DFT results

## AlHCl adsorbed on Al/Co-terminated CoAl(110)
optB88-vdW//rev-vdW-DF2 results
remark: the same calculation in rev-vdW-DF2 missed its lab check
formation energy using bulk aluminum and the gas-phase HCl molecule as references: -3.25 eV

## the reactant complex of the gas-phase oxidative addition Ru(CH2CHCHCH2)(CO)2 + Si2H6 → Ru(CH2CHCHCH2)(SiH3)2(CO)2, singlet
PBE0-D3(BJ)//ωB97X-D3(BJ) results
remark: not checked against measurements
relative enthalpy ΔH at 298 K (isolated reactants taken as zero): -121.3 kJ/mol

## bare Ru(0001), reaction RuO4 → RuO3* + O* at a full inhibitor layer of ethanethiol (bound by EtSH → C2H5S* + ½ H2; 6.3 per nm²), less one molecule per cell,, 1.57 nm² cell, gas at 10 Pa
transition-state theory on r²SCAN+rVV10 results
remark: not checked against measurements; an unconfirmed saddle; the inhibitors move aside, over an unknown barrier; with estimated vibrations
log10 of the net turnover frequency in s⁻¹ at 150 °C, neglecting competing reactions: 4.3
log10 of the net turnover frequency in s⁻¹ at 250 °C, neglecting competing reactions: 4.3
log10 of the net turnover frequency in s⁻¹ at 350 °C, neglecting competing reactions: 4.2

## amorphous HfO2 on amorphous InGa3Zn2O8, Zn atom (bonded to 4 O at 1.99 to 2.02 Å; 1.0 Å into the amorphous InGa3Zn2O8 from the interface) in a stack
PBEsol ΔSCF on HSE06 geometries results
remark: atoms' shifts narrowly missed their lab check; one small model of the interface
core-level shift (CLS) of Zn 2p from its mean binding energy at interior sites of the amorphous InGa3Zn2O8: 0.08 eV
initial-state shift ΔEB of the Zn 2p level relative to its mean in the interior of the amorphous InGa3Zn2O8: 0.24 eV
Zn 2p binding-energy shift due to final-state effects (reference: average line inside the amorphous InGa3Zn2O8 film): -0.16 eV

## a-GaZnO (Ga:Zn = 1:2), O atom (neighbours Ga at 1.84 Å (which has 3 O), Zn at 1.92 Å (4 O), Zn at 2.16 Å (4 O); 3.21 Å from the defect) at an O vacancy (charge +1; the missing O was bonded to 1 Ga and 3 Zn; nearest metals Ga at 1.6 Å, Zn at 2.3 Å, Zn at 2.4 Å, Zn at 2.5 Å and Ga at 3.5 Å)
HSE06 on r²SCAN geometries results
remark: a learned potential made the glass; this form is never the stable one in HSE06
s-projected atomic spin population (PAW sphere): 0.005 electrons
p-orbital spin population in the atom's PAW sphere: 0.059 electrons

## reaction [Zn(H2O)6]²⁺ + N2H4 ⇌ [Zn(N2H4)(H2O)5]²⁺ + H2O in aqueous solution, ligand, in any protonation state: hydrazine
ωB97M-V/SMD//B3LYP-D4 with 12 explicit outer waters plus a DLPNO-CCSD(T) correction found without them results
remark: the same calculation in ωB97M-V/SMD missed its lab check; the method's mean absolute error on like measurements is 2.3 log units
common logarithm of the equilibrium binding constant at 25 °C: 1.2

## Cl substituting for Al at the coincidence interface of Al3Sc(111) with Si-terminated 3C-SiC(111), one solute atom per 1.16 nm², matched at 4:13 surface cells, rotated by 13.9°, SiC strained by 4.1% and 4.1%
DFT-r2SCAN results
remark: not checked against measurements; an idealized interface, with no sites tried inside the SiC; the conductor would break within itself first
surface segregation energy of a substitutional solute from bulk Al3Sc onto the Al3Sc fracture surface (< 0 when bound): -3.37 eV

## silicon carbide (SiC) [F-43m], arsenic on a silicon site at a coherent twin boundary (CTB) on (111), a rotation twin, charge +1
DFT-r2SCAN results
remark: not checked against measurements
dopant segregation energy at the site closest to the fault plane, taken from the side of the polar fault with the lower dopant energy, negative values meaning segregation is favored: 0.110 eV
minimum segregation energy over sites near the planar fault, for the side of the polar fault on which the defect has the lower energy, negative if bound to the fault: 0.000 eV

## gaseous tert-butylamine (tBuNH2), C atom (bonded to N and 3 C), isolated molecule
r²SCAN+rVV10 results
bond distance R(C–N): 1.47 angstrom
r(C-C): 1.53 angstrom

## α-cristobalite SiO2(101) at a coverage of 4.9 NH2 nm⁻², band of the wag of CH2 bonded to C and N (mixed with the umbrella of CH3 bonded to C; 3 modes per cell) at the reacting site after the step N-H* + Hf(NEtMe)4 → N-Hf(NEtMe)3* + HNEtMe, 1.6 nm² cell
r²SCAN+rVV10 results
remark: such values missed their lab check in r2SCAN+rVV10; one of several forms of this termination; the product may have lower forms
intensity-weighted harmonic frequency ΣI_iω_i/ΣI_i: 1364 cm⁻¹
harmonic wavenumber after deuteration (H → D): 1032 cm⁻¹

## amorphous InGaZnO4, O atom (bonded to 2 In, 1 Ga and 1 Zn; 3.12 Å from the defect) at an O vacancy holding one H (charge +1; as H on metal; the missing O was bonded to 1 In, 2 Ga and 1 Zn; nearest metals Zn at 2.0 Å, Ga at 2.2 Å, In at 2.3 Å, Zn at 3.3 Å and Ga at 3.4 Å)
DFT-r2SCAN results
remark: not checked against measurements; a learned potential made the glass; includes a lasting rearrangement of the glass; without the cell's charged background, about 0.2 eV higher per unit of positive charge; with the core hole its sign may differ
O 1s BE shift (initial state only) vs. mean O BE of the defect-free film: -0.08 eV
O 1s binding energy shift in the initial-state approximation, relative to the same atom without the defect: -0.07 eV

## clean (110) facet of W, reaction [C2H3O2]* + MoOF4 → F* + [C2H3O2]MoOF3* at a full inhibitor layer of acetic acid (bound by AcOH → C2H3O2* + ½ H2; 7.4 per nm²), 1.48 nm² cell, gas at 10 Pa
transition-state theory on rev-vdW-DF2//r²SCAN+rVV10 results
remark: not checked against measurements; a higher saddle may lie on the way; each molecule is taken to wait as the bound ion; from a constrained structure, not a true saddle; the adsorbed precursor is ionized, so this holds only at about one per cell; the product can fall back, so it assumes a further step that takes 1 s; with estimated vibrations
log10 of the net turnover frequency in s⁻¹ at 250 °C, neglecting competing reactions: -18.1
log10 of the net turnover frequency in s⁻¹ at 400 °C, neglecting competing reactions: -17.1
log10 of the net turnover frequency in s⁻¹ at 550 °C, neglecting competing reactions: -16.5